DFT results

single adsorbed Ru atom on Ru(0001) surface-alloyed with Zr to 25% of the top layer / r2SCAN+rVV10 (remark: the added element's arrangement is assumed) / nearest Ru neighbor distance in the transition-state geometry of the most favorable hop 2.28 angstrom / h$_{TS}$ of the easiest hop (zero at the clean surface's outermost atom) 1.55 angstrom / QTAIM (Bader) charge at the saddle point of the lowest-barrier hop -0.34 e / adatom local spin magnetic moment, magnitude, by Hirshfeld analysis at the saddle of the minimum-barrier hop 1.44 μ_B